Computed values

Nb₂Ni (I4/mcm) by MS-PBEl => volume 15.4 A^3/atom
ZrTiN₂ (P4/mmm) by r2SCAN => volume 10.9 A^3/atom
Mg₃NiO₄ (Pm-3m), uniaxial [110] strain of -3% by r2SCAN => volume 9.0 A^3/atom
ScRhCuSi (F-43m) by PBEsol => volume 14.0 A^3/atom
Sb2B3P4As (R3m) by r²SCAN+D3(BJ) => volume 17.7 A^3/atom
RbTaF₆ (Fm-3m), uniaxial [111] strain of +3% by PET-MAD-S 1.6+D3(BJ) (machine-learned potential) => volume 25.8 A^3/atom
MgNi2Al (P4/mmm) by r2SCAN => volume 12.5 A^3/atom
Hf₃Zr₃C (P1) by HSE06 => volume 20.8 A^3/atom